Computed values

[PET-OMat-S (machine-learned potential)] AgHg2GaS4 (I-42m, No. 121), biaxial ε∥ = +1%, (001) plane (remark: without LO-TO splitting): highest phonon wavenumber at q = 0 (without LO–TO splitting) = 308 cm^-1